Computed values

According to HSE06, the (100) surface of Sr4ZrTi3O12 (P4/mmm) (ending in ZrTi3O8 over Sr4O4, from the bulk band edges) has a conduction band minimum below the vacuum level of 3.78 eV.